First-principles data

oxygen vacancy (V_O) in amorphous indium gallium zinc oxide with In:Ga:Zn = 1:1:2, realization no. 2 of the 162-atom cell by HISS (remark: a learned potential made the glass; not checked against measurements) → (+2/0) charge transition level below the conduction band minimum, between the most stable site of each charge state 0.21 eV